Calculated properties

Compound & Space group & System & Theory & Remark & Result \\
\hline
gaseous Rh(CO)(PF3) & - & name: carbonyl(trifluorophosphine)rhodium & binary-encounter-Bethe (BEB) theory on Hartree-Fock orbitals with an ωB97M-V threshold & not checked against measurements; its ionization threshold is unsure; Hartree-Fock's electronic state may differ from DFT's & rate coefficient for ionization by electron impact (Maxwell–Boltzmann distribution, k_BT_e = 2 eV) 3.6e-16 m³/s; rate coefficient for ionization by electron impact (Maxwell–Boltzmann distribution, k_BT_e = 3 eV) 2.5e-15 m³/s; rate coefficient for ionization by electron impact (Maxwell–Boltzmann distribution, k_BT_e = 5 eV) 1.5e-14 m³/s; rate coefficient for ionization by electron impact (Maxwell–Boltzmann distribution, k_BT_e = 10 eV) 7.7e-14 m³/s \\
single H2O inserted as an intact molecule or an OH pair into a low-density (5.24 g/cm³) a-InGaZnO4 model & - & mean over sites beside voids, Fermi level at the conduction band minimum, against water vapour & DD-PBE0 & a learned potential made the glass; not checked against measurements, and a related check on crystals missed; without dispersion & formation energy (charge 0, as two hydroxyls) -1.08 eV; formation energy (charge 0, as a whole molecule) -0.77 eV \\
ZrNiAl & P-62m, #189 & structure optimized with r2SCAN & PBEsol & - & mean Fermi velocity v_F 3.57 ×10⁵ m/s \\
clean TiN(100) & - & reaction Ru(tmm)(CO)3 → Ru(tmm)(CO)2* + CO* (Ru(tmm)(CO)3 = tricarbonyl(trimethylenemethane)ruthenium) at a full inhibitor layer of 1,2,4-triazole (bound by triazole → C2H2N3* + ½ H2; 5.6 per nm²), less one molecule per cell,, 1.78 nm² periodic slab, gas held at 10 Pa & transition-state theory on rev-vdW-DF2//r2SCAN+rVV10 & not checked against measurements; a higher saddle may lie on the way; an unconfirmed saddle; its electronic state is in doubt; with estimated vibrations & log10 of the site-normalised net rate (s⁻¹) at 150 °C, parallel reactions not considered -16.2; log10 of the site-normalised net rate (s⁻¹) at 250 °C, parallel reactions not considered -13.6; log10 of the site-normalised net rate (s⁻¹) at 350 °C, parallel reactions not considered -11.9 \\
amorphous mixed oxide of indium, gallium and zinc in the atomic proportions 1:4:1 & - & O atom (bonded to 4 Ga; 2.89 Å from the defect) at an O vacancy holding one H (charge +1; as H on metal; the missing O was bonded to 3 Ga; nearest metals Ga at 1.8 Å, Ga at 2.3 Å, Ga at 2.8 Å, Ga at 3.0 Å and Ga at 3.1 Å) & LAK on r2SCAN geometries & such values missed their lab check; a learned potential made the glass & ¹⁷O C_Q 2.67 MHz \\
gas-phase dissociative electron attachment e⁻ + MoO(OMe)2 → Mo(OMe)2 + O⁻ & - & - & ωB97M-V//ωB97X-D3(BJ) & not checked against measurements; unsure, as CCSD(T) disagrees; a ground state's spin is unsure & thermochemical onset at 0 K 5.19 eV \\
gaseous PdOCl & - & name: chlorooxopalladium & binary-encounter-Bethe (BEB) theory on Hartree-Fock orbitals with an ωB97M-V threshold & not checked against measurements; its ionization threshold is unsure; Hartree-Fock's electronic state may differ from DFT's & peak electron-impact total ionization cross section (TICS) 9.21 Å²; energy of the electron-impact ionisation cross-section maximum 81 eV \\
Si(OH)2-Si + HO2⁻ reaction (aqueous Si-Si oxidation, Si(100) modeled as an edge of the H-terminated Si10 cage) & - & 3 additional explicit water molecules, 1 M etchant, stepwise oxidation & r2SCAN-D4/SMD//B3LYP-D4 & this method missed its lab check & Gibbs free energy barrier at 25 °C (largest rise from the reactants or any preceding minimum) 35.8 kJ mol⁻¹; common logarithm of the transition-state theory (TST) rate per bond per second in 1 molar etchant at 25 °C 6.5 \\
S at the Σ3 (110) twist grain boundary in bcc Mo & - & substituting for Mo, 4.75 solute atoms per nm² & r2SCAN & the solute changed the boundary's structure & nearest-neighbour S–Mo spacing (minimum) 2.45 angstrom; minimum S-S internuclear distance 2.73 angstrom; Bader charge of the S solute -0.95 e; grain boundary expansion relative to the clean boundary, measured along the boundary normal -0.14 angstrom \\
an isolated pair of neutral F and Na atoms & - & lowest electronic state found, spin-unrestricted & scalar-relativistic r2SCAN & spin-contaminated, so the true ground state's may differ & excess of α over β electrons at an interatomic distance of 0.125 Å 0.00; excess of α over β electrons at an interatomic distance of 0.25 Å 0.00; excess of α over β electrons at an interatomic distance of 0.35 Å 0.00; excess of α over β electrons at an interatomic distance of 1 Å 0.00 \\
NF3 on mixed F/NH-terminated β-Si3N4(0001), 6.0 F and 6.0 NH per nm² & - & associative (non-dissociative) adsorption at 0.67 nm⁻² & ωB97M-V//r2SCAN+rVV10 & not checked against measurements & adsorption energy (negative if bound) -0.26 eV \\
a single Ti adatom at an A step (with a square microfacet) of Ni(111) & - & - & transition-state theory on RPBE & the same calculation in r2SCAN+rVV10 missed its lab check on barriers; the prefactor is assumed, and may be tenfold off; only a scale, as the barrier is under 3 kT & Γ_ex per path for step descent at 400 °C 2.3e+11 s⁻¹ \\